Computed values

formula	space group	case	experiment	functional	result
TiMoMn4	F-43m	+1.6% biaxial strain in the (001) plane	-	r²SCAN	density 8.134 g/cm³; mean distance to the nearest neighbour 2.448 Å; shortest distance from Mo to its first shell of neighbours 2.726 Å; longest distance from Mo to its first shell of neighbours 2.890 Å; strain normal to the (001) plane -2.216 %
CuMn3Ag2	Pm	-	-	PBEsol	density 8.673 g/cm³; mean distance to the nearest neighbour 2.624 Å; lattice constant a 4.611 Å; lattice constant b 4.476 Å; lattice constant c 4.721 Å; β of the conventional cell 119.2 °
TiSnN2H2	P4mm	-	-	r²SCAN	density 5.107 g/cm³; mean distance to the nearest neighbour 2.113 Å; lattice constant a 3.592 Å; lattice constant c 4.955 Å; mean distance from the Sn site to its 8 nearest neighbours 2.216 Å
Pb7SSe5Te	R3m, no. 160	-	-	r²SCAN	density 7.989 g/cm³; mean distance to the nearest neighbour 3.083 Å; lattice constant a 4.384 Å; lattice constant c 75.12 Å; mean distance from the Pb site to its first shell of neighbours 3.090 Å
Cu3AsS4	Amm2	-	Cu3AsS4 (enargite, Pmn21): density 4.4 g/cm³ (specific gravity)	r²SCAN	density 4.440 g/cm³; mean distance to the nearest neighbour 2.260 Å
Pb3Hg2S4Se	I-4m2, no. 119	-	-	HSE06	density 6.307 g/cm³; mean distance to the nearest neighbour 2.733 Å; lattice constant a 4.444 Å; lattice constant c 32.79 Å; mean distance from the Pb site to its 4 nearest neighbours 2.846 Å
PbTl2MoWO8	R3m	-	-	HSE06	density 7.133 g/cm³; mean distance to the nearest neighbour 1.959 Å; lattice constant a 6.172 Å; lattice constant c 21.67 Å; mean distance from the Pb site to its 6 nearest neighbours 2.621 Å
SrCa2In2As4	P1	P1 order	-	PBEsol	density 4.585 g/cm³; mean distance to the nearest neighbour 2.726 Å; lattice constant a 7.399 Å; lattice constant b 8.497 Å; lattice constant c 8.647 Å
YScTe4	C2/m, no. 12	-	-	r²SCAN	density 6.089 g/cm³; mean distance to the nearest neighbour 2.949 Å; lattice constant a 7.190 Å; lattice constant b 14.19 Å; lattice constant c 7.368 Å; β of the conventional cell 110.8 °
Cd4Sn3Se2Te5	R3m, no. 160	-	-	PBEsol	density 6.964 g/cm³; mean distance to the nearest neighbour 2.979 Å; lattice constant a 4.258 Å; lattice constant c 72.99 Å; mean distance from the Cd site to its 6 nearest neighbours 2.961 Å
BaCaSn2O6	R32, no. 155	-	-	HSE06	density 6.353 g/cm³; mean distance to the nearest neighbour 2.150 Å; lattice constant a 5.740 Å; lattice constant c 14.04 Å; mean distance from the Ca site to its 3 nearest neighbours 2.409 Å
ScIn3S6	R-3, no. 148	-	-	HSE06	density 4.424 g/cm³; mean distance to the nearest neighbour 2.555 Å; lattice constant a 6.557 Å; lattice constant c 35.19 Å
Ca5Tl4Sn	P4/mmm, no. 123	-	-	r²SCAN	density 6.590 g/cm³; mean distance to the nearest neighbour 3.324 Å; mean distance from the Tl site to its 14 nearest neighbours 3.557 Å
ZrCo3	Pm-3m	-	-	PBEsol	density 8.901 g/cm³; mean distance to the nearest neighbour 2.605 Å; lattice constant a 3.684 Å; mean distance from the Co site to its 12 nearest neighbours 2.605 Å
AuBi	I4/m, no. 87	-	-	r²SCAN	density 12.50 g/cm³; mean distance to the nearest neighbour 2.839 Å; lattice constant a 10.15 Å; lattice constant c 4.190 Å; mean distance from the Au site to its 9 nearest neighbours 2.979 Å
CeIrGa3	I4mm, no. 107	-	-	PBEsol	density 9.684 g/cm³; mean distance to the nearest neighbour 2.573 Å; lattice constant a 4.181 Å; lattice constant c 10.62 Å; mean distance from the Ga site to its first shell of neighbours 2.533 Å